{"formula": "P-vacancy defect near the interface of a pseudomorphically strained In0.5Ga0.5As epilayer on InP(001)", "case": "in the InP, 2.3 Å away from interface 1", "xc": "r2SCAN meta-GGA", "remark": "one site in one model; one charge is only metastable; the same calculation in HSE06 missed its lab check", "+3/+2 trap level above the In0.5Ga0.5As valence band edge [eV]": -0.28, "+3/+1 trap level above the In0.5Ga0.5As valence band edge [eV]": -0.49, "+2/+1 trap level above the In0.5Ga0.5As valence band edge [eV]": -0.70, "+1/0 trap level above the In0.5Ga0.5As valence band edge [eV]": 0.39, "+1/-1 trap level above the In0.5Ga0.5As valence band edge [eV]": 0.34, "0/-1 trap level above the In0.5Ga0.5As valence band edge [eV]": 0.28}
{"formula": "As on Ga's site with added H near the interface of Al2O3 on cation-terminated In0.5Ga0.5As(001)", "case": "interface 2: In0.5Ga0.5As(001)/Al2O3, lower In0.5Ga0.5As face, cation termination, 9.3 Å into In0.5Ga0.5As", "xc": "HISS", "remark": "one site in one model; a metastable level in HSE06; the same calculation in HSE06 missed its lab check", "0/-1 trap level above the In0.5Ga0.5As valence band edge [eV]": 0.83}